| compound | case | functional | distance from O to Zr (the nearest Zr) [Å] | stretching force constant between O and Zr (the nearest Zr) [eV/Å²] | distance from O to Zr (the 2nd nearest Zr) [Å] | stretching force constant between O and Zr (the 2nd nearest Zr) [eV/Å²] | distance from O to Zr (the 3rd nearest Zr) [Å] | stretching force constant between O and Zr (the 3rd nearest Zr) [eV/Å²] |
|---|---|---|---|---|---|---|---|---|
| baddeleyite (ZrO$_{2}$) | threefold-coordinated O site | HSE06 hybrid DFT | 2.05 | 6.0 | 2.07 | 5.3 | 2.16 | 2.8 |